1. Cu2Ni3Sn2 in C2/m: PET-OMat-S (machine-learned potential) volume per atom 16 Å3/atom
2. hexagonal gadolinium oxide in P3̄m1, (101̄0) in-plane biaxial strain of +1.5%: optB86b-vdW+U+SOC maximum local spin moment 6.802 μ_B, maximum absolute m_orb over all atomic sites 0.008 μ_B
3. C₈H₁₈N₂O₄ in C2/m: evGW0@r²SCAN theoretical smallest direct gap 8.633 eV
4. AgCuSnTe₃ in P2₁/m, ε_[100] = +0.8%, uniaxial: GGA-PBEsol N(E) within ~0.4 eV of E_F 0.441 states/eV per atom, E_strain 0.201 meV per atom, uniaxial stress (tension positive) 0.407 GPa